Calculated properties

When the (001) facet of Pd$_{13}$Sn$_{2}$ in P$\bar{1}$ (15.4 Å slab) is calculated with HSEsol, the DOS within ~0.2 eV of E$_{F}$ is 0.536 states/eV per atom.

When the (100) facet of ordered Mg$_{0.2}$Zn$_{0.8}$S$_{0.8}$Se$_{0.2}$ in Imm2 (5.8 Å slab) is calculated with PBEsol, the EA is 3.6 eV.

We ran PET-OMat-S (machine-learned potential) on ScCuIn in P63/mmc (remark: without LO-TO splitting) and found that its highest optical phonon frequency at Γ is 253 cm⁻¹.

We ran SCAN+rVV10 on KCr$_{3}$O$_{8}$ in P$\bar{1}$ and found that its calculated widest gap in the density of states around E$_{F}$ is 1.529 eV and its calculated occupied-unoccupied gap is 1.529 eV.

We ran r2SCAN on a neutral Si vacancy (VSi) in CaNi$_{3}$Si$_{2}$ in P6/mmm (relative to the pure elements, supercell of 36 atoms) and found that its formation energy is 2.0 eV.

We ran PBEsol on the (001) facet of ZnSi$_{2}$O$_{5}$ in Cmcm (9.7 Å slab) and found that its calculated E$_{g}$ is 2.9 eV.

We ran r2SCAN+D3(BJ)-ATM on a Cd-on-Zn substitution (Cd$_{Zn}$) in ZnV$_{2}$O$_{4}$ in I4$_{1}$/amd (on 1 of 4 sublattice sites) (remark: not the ground state) and found that its energy of substitution is 1.0 eV.

When Zn2CuAg in Imma is calculated with HSE12, the cell volume per atom is 15 Å^3/atom.

When neutral Cd on the Ni site (CdNi) in NiCdF$_{6}$ in R$\bar{3}$ (supercell size: 32 atoms) is calculated with r2SCAN, the avg. 1NN radial relaxation around the defect (+ outward, − inward) is 0.267 Å and the maximum displacement of a host atom from its unrelaxed position is 0.302 Å.

We ran PBEsol on the (010) facet of germanium disulphide in Fdd2 (15.0 Å slab) and found that its EA is 4.5 eV.

We ran r2SCAN on the (100) surface of Sc5SbTe4 in I4/m (9.2 Å film) and found that its mean nearest-neighbour (NN) spacing is 2.808 Å, its vertical distance between the film's topmost and bottommost nuclei is 8.706 Å and its shortest interatomic distance is 2.731 Å.

We ran HSE06 on the (10-10) surface of ScNi2Sb in P63/mmc (10.9 Å film) and found that its E$_{vac}$ − E$_{F}$ is 3.4 eV.

When a neutral Zn vacancy (VZn) in Mg$_{2}$Rh$_{2}$Zn in P4/mbm (relative to the pure elements, supercell of 40 atoms) is calculated with r2SCAN+SOC (remark: doubtful: it includes the strain energy of another functional's geometry), the formation energy is 3.0 eV.

When Ti$_{8}$V$_{3}$CrIr$_{4}$ in Pm$\bar{3}$m is calculated with PBEsol, the DOS within ~0.4 eV of E$_{F}$ is 1.055 states/eV per atom, the spin polarization ratio near the Fermi energy is -25.25 %, the maximum spin magnetic moment on a single atom is 1.031 Bohr magnetons, the MAE (positive for easy axis) is 0.000 meV per atom, the volumetric magnetocrystalline anisotropy K$_{mc}$ (positive for easy axis, negative for easy plane) is 0.000 MJ/m³ and the local orbital moment on the most magnetic species is 0.004 Bohr magnetons.

When Ti5V3Cr16 in P-43m is calculated with r2SCAN, the cell volume per atom is 13 Å^3/atom.

When a (100) film of SnTe5 (about 11 Å thick, with S for the outermost Te) is calculated with HSEsol+SOC, the calculated E$_{g}$ is 0.0 eV.